Calculated properties

HSE06 gives Sn_Mg in tetragonal SrMgIn2Al (#119) (1 of 5 replaced) a density of states within about 0.4 eV of the Fermi energy of 0.253 states/eV per atom.
r²SCAN gives Sn3Si2 (Imma) a density of states within about 0.4 eV of the Fermi energy of 0.086 states/eV per atom, an arithmetic mean of the Voigt and Reuss shear moduli of 35.25 GPa, a Hill-averaged Young's modulus of 87.80 GPa, an isotropic Poisson ratio (VRH) of 0.245, a H_V (empirical estimate) of 5.323 GPa and a longitudinal sound velocity v_l (polycrystalline) of 4.667 km/s.
r²SCAN gives N_O in orthorhombic Fe3AuO (#63) (1 of 6 replaced) a density of states within about 0.4 eV of the Fermi energy of 0.480 states/eV per atom, a spin polarization near E_F of -54.67 %, a total spin magnetic moment of the cell of 57.63 μB and a maximum local spin moment of 3.229 μB.
r2SCAN+SOC predicts that neutral Zn_Te in orthorhombic Cu2ZnGeS2Te2 (#42) (32-atom host supercell) has a density of states within about 0.4 eV of the Fermi energy of 0.141 states/eV per atom.
MS0 gives trigonal TaTi2C2Si (#164) a density of states within about 0.4 eV of the Fermi energy of 0.260 states/eV per atom.
PBEsol gives neutral Vac_Sb in cubic nickel diantimonide (#205) (24-atom host supercell) a density of states within about 0.4 eV of the Fermi energy of 0.463 states/eV per atom.
LDA predicts that D019 Ti3Sn has a density of states within about 0.4 eV of the Fermi energy of 1.273 states/eV per atom.
vdW-DF-cx gives a neutral H interstitial in Hf2Ir5Pt (Pbam) (32-atom cell) a density of states within about 0.4 eV of the Fermi energy of 0.542 states/eV per atom.